First-principles data

- a Si dangling bond (backed by two C and one N) near the interface of nitrided SiO2 on 4H-SiC(11-20), 0.6 Å into the 4H-SiC from interface 2, total charge 0, reaction: Si-H + HF → Si-F + H2: r2SCAN + transition-state theory with a kT/h prefactor (remark: one path at one site in one model; not checked against measurements) log10 of the ZPE-corrected forward rate constant in s⁻¹ at 125 °C -2.3, log10 of the ZPE-corrected forward rate constant in s⁻¹ at 400 °C 4.1, common logarithm of the zero-point-corrected back-reaction rate in s⁻¹ at 125 °C -11.7, common logarithm of the zero-point-corrected back-reaction rate in s⁻¹ at 400 °C -1.4
- regular Si-Si bond site in the near-interface region of Si(001) with a nitrided SiO2 dielectric, 1.2 Å into the Si from interface 1, total charge 0, reaction: Si-Si + H2O → Si-OH + H-Si: HSE06 + transition-state theory with a kT/h prefactor (remark: one path at one site in one model; not checked against measurements) log10 of the ZPE-corrected forward rate constant in s⁻¹ at 125 °C -12.0, log10 of the ZPE-corrected forward rate constant in s⁻¹ at 400 °C -1.6, common logarithm of the zero-point-corrected back-reaction rate in s⁻¹ at 125 °C -4.8, common logarithm of the zero-point-corrected back-reaction rate in s⁻¹ at 400 °C 2.7
- near-interface oxygen vacancy in a-SiO2/a-InGaZnO4, structural model 2, 5.4 Å into the amorphous SiO2 from interface 1, total charge 0, reaction: Si-Si + H2S → Si-SH + H-Si: r2SCAN + transition-state theory with a kT/h prefactor (remark: one path at one site in one model; an end point may not be fully relaxed; more than one step, with one saddle converged; the path dips below its start; not checked against measurements) log10 of the ZPE-corrected forward rate constant in s⁻¹ at 125 °C -11.9, log10 of the ZPE-corrected forward rate constant in s⁻¹ at 400 °C -1.5
- near-interface Ge dangling bond with two Si and one Ge back-bonds at SiO2 on strain-relaxed Si0.75Ge0.25(001), 0.9 Å into the Si0.75Ge0.25 from interface 1, total charge 0, reaction: Ge• + H2 → Ge-H + H: HISS + transition-state theory with a kT/h prefactor (remark: one path at one site in one model; the released atom ends up bonded, not free; an end point may not be fully relaxed; the same calculation in HSE06 missed its lab check) log10 of the ZPE-corrected forward rate constant in s⁻¹ at 125 °C -3.0, log10 of the ZPE-corrected forward rate constant in s⁻¹ at 400 °C 3.8, common logarithm of the zero-point-corrected back-reaction rate in s⁻¹ at 125 °C 7.5, common logarithm of the zero-point-corrected back-reaction rate in s⁻¹ at 400 °C 9.9